Within r²SCAN+rVV10, monoclinic ZrSeTe in C2/m, No. 12 is found to have a formation energy per atom of -1.32 eV/atom.

Within PET-OMat-S (machine-learned potential), tetragonal Ga2SiTe in I-42d, No. 122 is found to have a formation energy per atom of -0.15 eV/atom.